Computed values

Calculations on orthorhombic Ga4LaRh (space group Cmcm) with r²SCAN yield a plasma frequency ωp of 4.32 eV, a vF,rms of 6.84 ×10⁵ m/s, a figure of merit ρ0λ of 19.0 ×10⁻¹⁶ Ω m², a minimum plasma frequency of 2.98 eV, a Drude plasma energy (maximum over directions) of 5.44 eV and a ρλ product along the best axis of 11.6 ×10⁻¹⁶ Ω m².

Calculations on triclinic Br6PuRbSn (space group P1) with r2SCAN+rVV10 yield a hull distance of 37 meV per atom, an atomization energy per atom of 3.45 eV per atom, a mass density of 5.05 g/cm³ and a formation energy per atom including spin-orbit coupling of -1.556 eV per atom.

Calculations on monoclinic Co2Ge4Ho3 (space group C2/m) with r²SCAN yield a non-4f contribution to the total magnetic moment of 0.00 μB per formula unit.

With r²SCAN, we obtain for hexagonal Co2Ir (space group P6/mmm) a mean Bader atomic volume of cobalt of 10.0 Å^3 and a mean Bader atomic volume of iridium of 16.7 Å^3.

With r²SCAN, we obtain for Ti4Co2AgIn4 (space group P2/m) a 44 component of the elastic stiffness tensor in Voigt notation of 63.2 GPa, a 55 component of the elastic stiffness tensor in Voigt notation of 45.9 GPa, a 66 component of the elastic stiffness tensor in Voigt notation of 54.8 GPa, a 15 component of the elastic stiffness tensor in Voigt notation of -15.8 GPa, a 25 component of the elastic stiffness tensor in Voigt notation of 1.8 GPa and a 35 component of the elastic stiffness tensor in Voigt notation of 4.1 GPa.

Calculations on ScIrPtZn (space group F-43m) with r²SCAN yield an avg. Bader charge (Sc) of 1.65 e, an avg. Bader charge (Ir) of -1.08 e, an avg. Bader charge (Pt) of -1.08 e and an avg. Bader charge (Zn) of 0.51 e.

Calculations on hexagonal BCaPd3Pt (space group P6/mmm) with r²SCAN yield an absorption cross section per particle volume (C_abs/V) for a small sphere immersed in water, 400 to 700 nm of 17 μm²/μm³ and an absorption cross section per particle volume (C_abs/V) for a small sphere immersed in water, 700 to 1350 nm of 5.9 μm²/μm³.

Calculations on BiMn(BO3)2 (space group P-1) with r2SCAN+U yield a shortest B–O distance of 1.35 Å, a shortest Mn–O distance of 1.94 Å and a shortest Bi–O distance of 2.36 Å.